Computed values

gas-phase dissociative ionization e⁻ + MoO2(OMe)2 → MoO(OMe)2 + O⁺ + 2 e⁻
functional: ωB97M-V//ωB97X-D3(BJ)
remark: not checked against measurements; a ground state's spin is unsure
thermochemical threshold Eth(0 K): 20.09 eV

gas-phase dissociative attachment (e + CH₃CF₂ → CH₃⁻ + CF₂), parent molecule: 1,1-difluoroethyl radical
functional: PBE0-D3(BJ)//ωB97X-D3(BJ)
remark: not checked against measurements
thermochemical threshold Eth(0 K): 2.88 eV

the gas-phase dissociative ionization e⁻ + AuCl(PMe3) → Au(PMe3) + Cl⁺ + 2 e⁻
functional: r2SCAN-D4//ωB97X-D3(BJ)
remark: not checked against measurements
thermochemical threshold Eth(0 K): 17.69 eV

the gas-phase ion-pair formation e⁻ + Cu(OH)(dmap) → Cu(OH)⁻ + dmap⁺ (rearranged) + e⁻, dmap: 1-dimethylamino-2-propoxo
functional: B2GP-PLYP-D3(BJ)//ωB97X-D3(BJ)
remark: not checked against measurements
thermochemical threshold Eth(0 K): 6.59 eV

the gas-phase dissociative ionization e⁻ + CrCl4 → CrCl3 + Cl⁺ + 2 e⁻
functional: B2GP-PLYP-D3(BJ)//ωB97X-D3(BJ)
remark: not checked against measurements
thermochemical threshold Eth(0 K): 15.67 eV

gas-phase dissociative electron attachment e⁻ + SnMe2Br2 → SnMe2Br⁻ + Br
functional: B2GP-PLYP-D3(BJ)//ωB97X-D3(BJ)
remark: not checked against measurements
thermochemical threshold Eth(0 K): 1.10 eV

the gas-phase dissociative electron attachment e⁻ + AuMe(PH3) → Au(PH3) + CH3⁻
functional: PBE0-D3(BJ)//ωB97X-D3(BJ)
remark: not checked against measurements
thermochemical threshold Eth(0 K): 3.22 eV

gas-phase dissociative ionization e⁻ + GaH2(OSiMe3) → GaH(OSiMe3) + H⁺ + 2 e⁻
functional: r2SCAN-D4//ωB97X-D3(BJ)
remark: not checked against measurements
thermochemical threshold Eth(0 K): 16.81 eV

gas-phase dissociative ionization e⁻ + iPrNH2 → NHiPr⁺ (rearranged) + H + 2 e⁻, parent molecule: isopropylamine
functional: B2GP-PLYP-D3(BJ)//ωB97X-D3(BJ)
remark: this method's mean absolute error is over its lab check's limit
thermochemical threshold Eth(0 K): 8.96 eV

gas-phase dissociative attachment (e + BH(NH₂)₂ → NH₂⁻ + BH(NH₂))
functional: r2SCAN-D4//ωB97X-D3(BJ)
remark: not checked against measurements
thermochemical threshold Eth(0 K): 4.68 eV

the gas-phase dissociative ionization e⁻ + MoH → Mo⁺ + H + 2 e⁻
functional: r2SCAN-D4//ωB97X-D3(BJ)
remark: not checked against measurements
thermochemical threshold Eth(0 K): 9.78 eV

loss of Br⁻ from IrCl₂Br₂ on gas-phase electron attachment to leave neutral IrCl₂Br
functional: B2GP-PLYP-D3(BJ)//ωB97X-D3(BJ)
remark: not checked against measurements; a ground state's spin is unsure
thermochemical threshold Eth(0 K): -1.33 eV

gas-phase dissociative electron attachment e⁻ + n-C3F7OCH3 → CH3OCFCF2CF3⁻ + F, parent molecule: heptafluoropropyl methyl ether
functional: ωB97M-V//ωB97X-D3(BJ)
remark: not checked against measurements
thermochemical threshold Eth(0 K): 3.54 eV

Cl⁻ + SiCl₂(OSiH₃)⁺ ion-pair channel of gas-phase SiCl₃(OSiH₃) under electron impact
functional: ωB97M-V//ωB97X-D3(BJ)
remark: not checked against measurements
thermochemical threshold Eth(0 K): 8.48 eV

gas-phase ion-pair formation e⁻ + Sn(OEt) → Sn⁻ + OEt⁺ (rearranged) + e⁻
functional: B2GP-PLYP-D3(BJ)//ωB97X-D3(BJ)
remark: not checked against measurements
thermochemical threshold Eth(0 K): 8.38 eV

gas-phase dissociative ionization e⁻ + BMe(NMe3) → BMe⁺ + NMe3 + 2 e⁻
functional: ωB97M-V//ωB97X-D3(BJ)
remark: not checked against measurements
thermochemical threshold Eth(0 K): 9.29 eV

the gas-phase ion-pair formation e⁻ + AlH3(CO) → AlH2(CO)⁺ + H⁻ + e⁻
functional: PBE0-D3(BJ)//ωB97X-D3(BJ)
remark: not checked against measurements
thermochemical threshold Eth(0 K): 9.49 eV

gas-phase dissociative ionization e⁻ + SeH(NHMe) → SeH + NHMe⁺ (rearranged) + 2 e⁻
functional: B2GP-PLYP-D3(BJ)//ωB97X-D3(BJ)
remark: not checked against measurements
thermochemical threshold Eth(0 K): 8.10 eV

gas-phase dissociative ionization e⁻ + BH2(NMe3) → BH(NMe3) + H⁺ + 2 e⁻
functional: B2GP-PLYP-D3(BJ)//ωB97X-D3(BJ)
remark: not checked against measurements; a ground state's spin is unsure
thermochemical threshold Eth(0 K): 17.73 eV

the gas-phase dissociative electron attachment e⁻ + SiH2=NH → SiH2N⁻ + H, parent molecule: silanimine
functional: CCSD(T)//ωB97X-D3(BJ)
remark: not checked against measurements
thermochemical threshold Eth(0 K): 2.79 eV

the gas-phase ion-pair formation e⁻ + AlH(OH)2 → Al(OH)2⁺ + H⁻ + e⁻
functional: r2SCAN-D4//ωB97X-D3(BJ)
remark: not checked against measurements; a structure keeps a stray imaginary mode
thermochemical threshold Eth(0 K): 10.19 eV

gas-phase dissociative electron attachment e⁻ + TiCp2Me2 → TiCpMe2 + Cp⁻
functional: PBE0-D3(BJ)//ωB97X-D3(BJ)
remark: not checked against measurements
thermochemical threshold Eth(0 K): 1.35 eV

gas-phase dissociative ionization e⁻ + GeH2(OMe2) → GeH2⁺ (as loosely held pieces) + Me2O + 2 e⁻
functional: B2GP-PLYP-D3(BJ)//ωB97X-D3(BJ)
remark: not checked against measurements
thermochemical threshold Eth(0 K): 9.48 eV

gas-phase dissociative ionization e⁻ + GeH2(NMe2) → GeH(NMe2) + H⁺ + 2 e⁻
functional: PBE0-D3(BJ)//ωB97X-D3(BJ)
remark: not checked against measurements
thermochemical threshold Eth(0 K): 15.35 eV

loss of F⁻ from C₃F₃ on gas-phase electron attachment to leave neutral CFCCF, parent molecule: trifluoropropargyl radical
functional: ωB97M-V//ωB97X-D3(BJ)
remark: not checked against measurements; a ground state's spin is unsure
thermochemical threshold Eth(0 K): 1.29 eV

fragmentation of a free GaI molecule into Ga⁺ + I⁻ by inelastic electron scattering
functional: B2GP-PLYP-D3(BJ)//ωB97X-D3(BJ)
remark: not checked against measurements
thermochemical threshold Eth(0 K): 6.54 eV

the gas-phase ion-pair formation e⁻ + InH(OH2) → InH⁻ + H2O⁺ + e⁻
functional: CCSD(T)//ωB97X-D3(BJ)
remark: not checked against measurements
thermochemical threshold Eth(0 K): 12.49 eV

gas-phase dissociative electron attachment e⁻ + i-C3F7CN → i-C3F7⁻ + CN, parent molecule: heptafluoroisobutyronitrile
functional: PBE0-D3(BJ)//ωB97X-D3(BJ)
remark: not checked against measurements
thermochemical threshold Eth(0 K): 2.34 eV

loss of I⁻ from CI₄ on gas-phase electron attachment to leave neutral CI₃
functional: ωB97M-V//ωB97X-D3(BJ)
remark: not checked against measurements
thermochemical threshold Eth(0 K): -1.38 eV

gas-phase DI channel e⁻ + CH₂BrI → 2e⁻ + CH₂I⁺ + Br
functional: PBE0-D3(BJ)//ωB97X-D3(BJ)
thermochemical threshold Eth(0 K): 11.18 eV

the gas-phase dissociative ionization e⁻ + AuMe(PF3) → Au(PF3) + CH3⁺ + 2 e⁻
functional: PBE0-D3(BJ)//ωB97X-D3(BJ)
remark: not checked against measurements
thermochemical threshold Eth(0 K): 13.26 eV

gas-phase ion-pair formation e⁻ + SiH(OEt)3 → Si(OEt)3⁺ + H⁻ + e⁻
functional: PBE0-D3(BJ)//ωB97X-D3(BJ)
remark: not checked against measurements
thermochemical threshold Eth(0 K): 9.21 eV